{"formula": "HfAuIn", "sg": "P-6m2", "case": "(11-20) facet, 9.3 Å thick film", "xc": "r²SCAN", "work function Φ [eV]": 4.45}
{"formula": "Pd2AuBi4", "sg": "R-3m", "case": "(10-11) facet, 3.9 Å thick film", "xc": "HSE", "work function Φ [eV]": 4.27}
{"formula": "Ga2S2Te", "sg": "R-3m", "case": "two-dimensional (2D) nanosheet, 1 monolayer", "xc": "DFT-LDA", "work function Φ [eV]": 5.52}
{"formula": "NiAuIn2", "case": "slab cut parallel to the (11-20) plane, ca. 8 Å thick, outermost indium exchanged for tin", "xc": "r²SCAN", "work function Φ [eV]": 4.51}
{"formula": "V2MoPd", "case": "slab cut parallel to the (110) plane, ca. 11 Å thick, outermost palladium exchanged for nickel", "xc": "r²SCAN", "work function Φ [eV]": 4.54}
{"formula": "Au2Pd3Sn2", "sg": "C2/m", "case": "(001) facet, 6.5 Å thick film", "xc": "GGA-PBEsol", "work function Φ [eV]": 4.57}
{"formula": "Ti6CoS2", "sg": "P-62m", "case": "(10-10) facet, 17.3 Å thick film", "xc": "r²SCAN", "remark": "doubtful", "work function Φ [eV]": 3.28}
{"formula": "MgRuNiGa", "sg": "F-43m", "case": "(110) facet, 8.4 Å thick film", "xc": "HISS", "work function Φ [eV]": 4.14}
{"formula": "Hf4C3N", "case": "(110) film, about 11 Å thick ({100} on the underlying cubic axes), with O for the outermost C", "xc": "HSE", "work function Φ [eV]": 2.68}
{"formula": "Mn3Fe4", "sg": "C2/m", "case": "(110) facet, 11.4 Å thick film", "xc": "GGA-PBEsol", "remark": "doubtful", "work function Φ [eV]": 4.68}
{"formula": "FeIr2Rh", "case": "slab cut parallel to the (100) plane, film thickness ca. 8 Å, Miller indices {110} in the underlying tetragonal lattice, Co substitution at the outermost Fe positions", "xc": "r²SCAN", "remark": "doubtful", "work function Φ [eV]": 5.05}
{"formula": "WMo2Cr", "sg": "P4/mmm", "case": "(110) facet, 4.3 Å thick film", "xc": "HSE", "work function Φ [eV]": 4.63}
{"formula": "γ-BeCu", "case": "(110) facet, 3.8 Å thick film", "xc": "r2SCAN+D4", "work function Φ [eV]": 4.90}
{"formula": "YFeCrSi2", "sg": "I-4m2", "case": "(100) surface, 5.8 Å film", "xc": "r²SCAN", "remark": "doubtful", "work function Φ [eV]": 4.07}
{"formula": "TaW5", "sg": "C2/m", "case": "(110) facet, 12.0 Å thick film", "xc": "r²SCAN", "work function Φ [eV]": 4.07}
{"formula": "Mg2Rh2Si", "sg": "P4/mbm", "case": "(100) facet, 6.1 Å thick film", "xc": "r2SCAN+SOC", "work function Φ [eV]": 3.74}
{"formula": "ZrTi2Ni9", "sg": "R-3m", "case": "(0001) facet, 6.2 Å thick film", "xc": "GGA-PBEsol", "work function Φ [eV]": 4.99}
{"formula": "VAu", "sg": "P2_1/m", "case": "(010) facet, 8.2 Å thick film", "xc": "r2SCAN+SOC", "work function Φ [eV]": 4.25}
{"formula": "Ni3Au2In2", "sg": "R-3m", "case": "(0001) facet, 13.3 Å thick film", "xc": "DFT-LDA", "work function Φ [eV]": 4.91}
{"formula": "BaPbI", "case": "neutral Pb vacancy in a sheet, 24-atom cell", "xc": "r²SCAN", "remark": "doubtful", "work function Φ [eV]": 4.86}
{"formula": "Nb5Ru", "sg": "P4/mmm", "case": "(110) facet, 6.8 Å thick film", "xc": "r2SCAN+D3(BJ)", "work function Φ [eV]": 4.49}
{"formula": "VMoC", "sg": "P3m1", "case": "(11-20) surface, 5.9 Å film", "xc": "GGA-PBEsol", "work function Φ [eV]": 3.96}
{"formula": "NbWS3Se", "sg": "Pm", "case": "two-dimensional (2D) nanosheet, 2-layer-thick film", "xc": "optB88-vdW", "remark": "doubtful", "work function Φ [eV]": 5.76}
{"formula": "Mo2As3", "sg": "P2_1/m", "case": "(001) facet, 8.6 Å thick film", "xc": "DFT-LDA", "work function Φ [eV]": 4.87}
{"formula": "hR24-WB3", "sg": "R-3m", "case": "(10-10) surface, 7.5 Å film", "xc": "mBEEF", "work function Φ [eV]": 5.60}
{"formula": "Ir2Ni", "sg": "I4/mmm", "case": "(001) facet, 21.6 Å thick film", "xc": "vdW-DF3-opt1", "work function Φ [eV]": 5.90}
{"formula": "Y2ZnAl", "sg": "P4/mmm", "case": "(110) facet, 10.0 Å thick film", "xc": "r²SCAN", "work function Φ [eV]": 3.57}
{"formula": "CoFe2Se4", "sg": "C2/m", "case": "(010) facet, 8.7 Å thick film", "xc": "r²SCAN", "remark": "doubtful", "work function Φ [eV]": 5.00}
{"formula": "PtAgO2", "sg": "C2/m", "case": "(010) facet, 7.7 Å thick film", "xc": "r2SCAN+rVV10", "work function Φ [eV]": 5.31}
{"formula": "tricopper silicide", "sg": "Pm-3m", "case": "(311) facet, 9.7 Å thick film", "xc": "BEEF-vdW", "work function Φ [eV]": 4.77}
{"formula": "SrAu2P", "sg": "I-4m2", "case": "(100) facet, 6.5 Å thick film", "xc": "BEEF-vdW", "work function Φ [eV]": 3.94}
{"formula": "LaCoBN", "sg": "P4/nmm", "case": "(100) facet, 12.9 Å thick film", "xc": "GGA-PBEsol", "work function Φ [eV]": 3.09}